DFT results

At the HSE06 hybrid DFT level, a near-interface carbon interstitial in SiO2/4H-SiC(1-100) (in 4H-SiC at 6.2 Å from interface 2, charge-dependent bonding: 1 C + 2 Si (+2), 4 Si (-2)) (remark: one site in one model; this method missed its lab check) shows an isotropic C-13 hyperfine coupling of the atom with the most spin (charge state 0) of 18.4 MHz.
At the HSE06 hybrid DFT level, C_O-H complex near the a-HfO2/a-In2O3 interface (in the amorphous In2O3, 2.3 Å away from interface 1) (remark: one site in one model; this method missed its lab check) shows an isotropic C-13 hyperfine coupling of the atom with the most spin (charge state +4) of 51.8 MHz.